cation-codoped polar orthorhombic Hf0.5Zr0.5O2 containing Sc (12.5% of cation sites) and Ta (12.5% of cation sites), mechanically free, single SQS configuration Hf12Zr12Sc4Ta4O64, uniform polarization flip, spacer layers turn polar and polar layers turn into spacers by r²SCAN (remark: the same calculation in r2SCAN+rVV10 missed its lab check; another path to the same state is lower; real films switch at far lower fields) => homogeneous-switching coercive field from the path's steepest slope, forward 17.2 MV/cm, intrinsic switching field from the maximum slope of the energy path, backward 13.2 MV/cm